First-principles data

* HgLiCsS<sub>2</sub> (Cmme): r2SCAN+rVV10 formation energy per atom -1.07 eV per atom
* Rb3Na2RhF9 (P-3m1): r2SCAN meta-GGA ΔE to next VB (same spin) 0.00 eV
* Rh<sub>2</sub>Zr<sub>3</sub>Sc<sub>2</sub> (C2/m): r2SCAN meta-GGA Zr–Rh nearest-neighbor distance 2.67 Å, Sc–Rh nearest-neighbor distance 2.84 Å
* C<sub>17</sub>H<sub>8</sub>Br<sub>2</sub>O<sub>3</sub> (C2/c): r2SCAN+rVV10 4p orbital population per Br atom (occupied states) 5.0, Br 4p-band center vs. VBM (occupied states) -2.32 eV
* Pd<sub>9</sub>MoMg<sub>2</sub> (P4/mmm): r2SCAN meta-GGA CIELAB lightness L* 83, color coordinate a* 1, b* 0.00, C* 1
* Al<sub>2</sub>Pt<sub>2</sub>Ce (P4/nmm): r2SCAN meta-GGA magnetic moment per atom 0.00 μB/atom
* Cm<sub>2</sub>Ta<sub>2</sub>O<sub>7</sub>Cl<sub>2</sub> (C2/m): r2SCAN meta-GGA computed minimum direct band gap 3.28 eV
* CaBa<sub>3</sub>F<sub>8</sub> (I4/mmm): r2SCAN meta-GGA Ca–F nearest-neighbor distance 2.44 Å, Ba–F nearest-neighbor distance 2.65 Å
* Al<sub>4</sub>Au<sub>3</sub>Np<sub>2</sub>Si<sub>2</sub> (Cmmm): r2SCAN meta-GGA product of resistivity and electron mean free path along the least favourable axis 32.7 ×10⁻¹⁶ Ω m², current spin polarisation P -12 %
* CrCePb<sub>2</sub>O<sub>6</sub> (P2<sub>1</sub>/c): r2SCAN+U main component V<sub>zz</sub> of the EFG tensor at Pb -13.5 ×10²¹ V/m², quadrupole asymmetry parameter for lead 0.29, main component V<sub>zz</sub> of the EFG tensor at Cr -6.08 ×10²¹ V/m², quadrupole asymmetry parameter for chromium 0.40, magnitude of the Cr quadrupole coupling constant 22.0 MHz, highest ν<sub>NQR</sub>(Cr) 11.3 MHz
* InPd<sub>6</sub>Ca<sub>5</sub> (Immm): r2SCAN meta-GGA CIELAB lightness L* 81, color coordinate a* 4, b* 11, C* 12
* CrRb<sub>2</sub>BrCl<sub>3</sub> (Aea2): r2SCAN+U+rVV10 shifted to the HSE06 gap n (E ∥ a, λ = 589 nm) 1.98, n<sub>b</sub>(589 nm) 1.98, refractive index at 589 nm for light polarized along c 1.71
* C14H6AgN7O3 (Cm): r2SCAN+rVV10 shifted to the HSE06 gap direct-transition absorption onset at α = 1 × 10⁴ cm⁻¹ 3.23 eV, computed absorption onset relative to the band gap 0.42 eV, direct-transition absorption onset at α = 10 × 10⁴ cm⁻¹ 3.32 eV, direct contribution to the absorption coefficient at 589 nm 0.00 per μm, limiting efficiency of a 0.5-micrometre-thick solar cell based on the direct absorption spectrum 2.8 %
* YbFr<sub>2</sub>I<sub>4</sub> (I4/mmm): r2SCAN+rVV10 shifted to the HSE06 gap RI (long-wavelength limit) 1.76, optical dielectric constant 3.12, RI at 589 nm 1.81, zero-frequency electronic birefringence Δn(0) 0.013, birefringence (λ = 589 nm) 0.023, Abbe number (ν<sub>d</sub>) 22
* Nb<sub>3</sub>BrCl<sub>7</sub> (Cm): r2SCAN+rVV10 effective mass of electrons 5.60 m_e
* CaNiPN (P4/nmm): r2SCAN meta-GGA hyperbolic spectral bandwidth Δ(ħω) 0.31 eV, average interband dielectric loss factor ε″ over the 800–2500 nm band 5.9